(010) CaLaIrCu surface (Amm2, no. 38), 10.1 Å thick film / r2SCAN / WF 3.24 eV
(010) HgZn₂S₃ surface (Fdd2, no. 43), 5.9 Å thick film / PBEsol / electron affinity 4.04 eV
(112̄0) CaAlAsO surface (P6₃mc, no. 186), 7.8 Å thick film / PBEsol / computed bandgap energy 2.25 eV
(010) B₃NPAs surface (Cm, no. 8), 8.9 Å thick film / HSE06 / electron affinity 3.97 eV
Sr3Al2SnGe (Imm2), (100) surface, 4.3 Å film / PBEsol / density of states N(E) averaged over approximately E_F ± 0.2 eV 0.912 states/eV per atom
(100) Al₃PAs₂ surface (C2, no. 5), 17.8 Å thick film / MACE-MPA-0 (machine-learned potential) / surface formation energy 0.74 J/m^2
(112̄0) BaAgF₆ surface (R3̄m, no. 166), 7.5 Å thick film / r2SCAN / mean nearest-neighbour distance 2.078 Å / extent of the slab's atomic coordinates along the surface normal 6.499 Å / smallest interatomic separation 1.917 Å
(101̄0) Ti₂GaC MAX phase surface (P6₃/mmc, no. 194), 13.2 Å thick film / PBEsol / computed bandgap energy 0.00 eV
AlTaNbW₅ (Pm, no. 6) / MACE-MPA-0 (machine-learned potential) / polycrystalline shear wave velocity 2.452 km s⁻¹ / Debye characteristic temperature from elastic data 323.7 K
ε-trinickel nitride, Nᵢ⁰, cell size N_atoms = 24 / LDA / density of states N(E) averaged over approximately E_F ± 0.4 eV 0.608 states/eV per atom
PuIn (P4/mmm), (110) surface, 11.0 Å film / LDA / net magnetization 2.78 μ_B/atom
PtSnTa₂Se₈ (P3m1, no. 156), V_Ta⁰ (site 2 of 2), cell size N_atoms = 36 / rev-vdW-DF2 / density of states N(E) averaged over approximately E_F ± 0.4 eV 0.358 states/eV per atom